DD-RSH-CAM predicts that silicon replacing sulfur in cubic zinc(II) sulfide has a photoluminescence linewidth at 300 K for recombination of a valence-band hole with the defect in charge state -1 of 0.40 eV.

PBE0-D3(BJ)//ωB97X-D3(BJ) gives the gas-phase protolysis WCl3I3 + HI → WCl2I4 + HCl (remark: the same calculation in ωB97M-V missed its lab check on transition metals' reaction enthalpies) a molar reaction enthalpy Δ<sub>r</sub>H at T = 298 K of -0.9 kJ/mol.